When gaseous ReOF3 (name: trifluorooxorhenium) is calculated with r²SCAN-D4//ωB97X-D3(BJ) (remark: not checked against measurements), the IP_vert is 10.01 eV, the ionization energy (adiabatic) is 9.45 eV, the EA_v is 1.79 eV, the EA (adiabatic) is 2.76 eV and the vertical detachment energy of the anion is 3.17 eV. We ran B2GP-PLYP-D3(BJ)//ωB97X-D3(BJ) on gaseous MnBr3 (name: manganese tribromide) (remark: not checked against measurements) and found that its IP_vert is 10.33 eV, its IE_ad (rearranged cation structure) is 9.30 eV, its EA_v is 4.23 eV and its EA (adiabatic) is 4.89 eV. When gaseous SiMe3(OtBu) (name: (tert-butoxy)trimethylsilane) is calculated with ωB97M-V//ωB97X-D3(BJ) (remark: not checked against measurements), the IP_vert is 9.51 eV and the ionization energy (adiabatic) is 8.99 eV. When gaseous NbF4 (name: niobium tetrafluoride) is calculated with PBE0-D3(BJ)//ωB97X-D3(BJ) (remark: not checked against measurements), the IP_vert is 9.04 eV, the ionization energy (adiabatic) is 8.19 eV, the EA_v is 0.48 eV, the EA (adiabatic) is 1.37 eV and the vertical detachment energy of the anion is 2.32 eV. When gaseous GaMe(iPr) (name: isopropyl(methyl)gallium) is calculated with r²SCAN-D4//ωB97X-D3(BJ) (remark: not checked against measurements), the IP_vert is 6.80 eV, the ionization energy (adiabatic) is 5.86 eV, the EA_v is 0.55 eV, the EA (adiabatic) is 0.97 eV and the vertical detachment energy of the anion is 1.23 eV. When gaseous YCl3(C2H4) (name: trichloro(ethylene)yttrium) is calculated with B2GP-PLYP-D3(BJ)//ωB97X-D3(BJ) (remark: not checked against measurements), the IP_vert is 10.92 eV, the EA_v is 0.83 eV, the EA (adiabatic) is 1.80 eV and the vertical detachment energy of the anion is 2.68 eV. When gaseous WH2F3 (name: trifluorodihydridotungsten) is calculated with B2GP-PLYP-D3(BJ)//ωB97X-D3(BJ) (remark: not checked against measurements), the IP_vert is 8.89 eV, the ionization energy (adiabatic) is 8.55 eV and the EA_v is 0.80 eV. We ran PBE0-D3(BJ)//ωB97X-D3(BJ) on gaseous ZnCl2(NH3) (name: amminedichlorozinc) (remark: not checked against measurements) and found that its IP_vert is 10.24 eV, its ionization energy (adiabatic) is 9.73 eV, its EA_v is 0.26 eV, its EA (adiabatic) is 0.48 eV and its vertical detachment energy of the anion is 1.76 eV.